{"formula": "anatase TiO₂ (100) (bulk I41/amd, free-standing slab, 8 cation layers)", "case": "2×1 slab, coverage of 4 NH₃ per 72 Å² on each face", "xc": "LDA on r2SCAN+rVV10 geometries", "remark": "not checked against measurements; these methods wrongly put other TiO2 phases below rutile", "energy relative to the bulk rutile (P42/mnm) phase and free NH3 at 0 K [meV per cation]": -40.5, "energy of the crystal that it was cut from relative to the bulk rutile (P42/mnm) phase [meV per cation]": -35.8}